Simulation summary

* NaSO2Br (P21/m), (010) surface, 5.5 Å film: PBEsol ionization potential 6.40 eV
* Lu2PbCl2 (No. 166), two-dimensional structure, 1L nanosheet: r²SCAN+D3(BJ) ionization potential 3.37 eV
* (010) RbGeF2Cl surface (No. 11), 9.0 Å slab: SG4 ionization potential 5.74 eV
* (010) ordered AlP0.8As0.2 surface (No. 8), 7.8 Å slab: LDA ionization potential 5.84 eV
* (100) CuIn2PSe2 surface (No. 119), 8.2 Å slab: PBEsol ionization potential 4.72 eV
* (10-10) Ga3Al2SbN3As3 surface (No. 157), 15.4 Å slab: HSEsol ionization potential 4.73 eV
* HfFeGe (P4/nmm), (001) surface, 6.2 Å film: N12 ionization potential 3.06 eV
* (001) pyrite-type ruthenium diselenide surface, 9.0 Å slab: AM05 ionization potential 4.76 eV
* (010) ordered In0.25Ga0.75P0.25As0.75 surface (No. 1), 8.1 Å slab: r²SCAN+D3(BJ)-ATM ionization potential 5.26 eV
* Sr3Bi2 (R-3c), (10-11) surface, 10.4 Å film: PBEsol ionization potential 3.42 eV
* (010) Pb3Sn2SeTe4 surface (No. 44), 12.6 Å slab: HSE06 ionization potential 4.48 eV
* (11-20) Ce2N2Se surface (No. 164), 3.9 Å slab: r2SCAN ionization potential 4.58 eV
* Rb2PdI6 (Fm-3m), (111) surface, 12.8 Å film: PBEsol ionization potential 5.36 eV
* (010) ordered Hg0.5Zn0.5Se surface (No. 8), 4.1 Å slab: HSE06 ionization potential 6.09 eV
* CdZn2Se2Te (P3m1), (11-20) surface, 8.4 Å film: PBEsol ionization potential 5.54 eV
* SnGe2Se2Te (Cmc21), (110) surface, 5.7 Å film: HSE06 ionization potential 4.69 eV